Computed values

Formula	Space group	System	Functional	Remark	Result
Al3Ti	I4/mmm	interstitial O, D022 structure	r²SCAN	-	relaxation volume in a 256-site supercell 7.5 Å^3; nearest defect atom–Al distance 1.84 Å; Q_Bader(O), defect atom -1.82 e
ZnO (space group P63mc) doped with 1.2×10²¹ cm⁻³ Ti (2.78% of the Zn sublattice)	-	neutral dopants in a periodic supercell, undoped r2SCAN lattice parameters, without SOC	TASK on r2SCAN geometries	not checked against measurements; dopant states pin the Fermi level, so the carrier count is an estimate	mean energy of the lowest majority-spin Ti d level in the conduction band (above the valence band edge) 3.51 eV; bottom of the lowest majority-spin Ti d level in the conduction band (above the valence band edge) 3.40 eV; top of the lowest majority-spin Ti d level in the conduction band (above the valence band edge) 3.56 eV; filling fraction of the lowest majority-spin Ti d level resonant with the conduction band 16 %; share on Ti of the lowest majority-spin Ti d level in the conduction band 79 %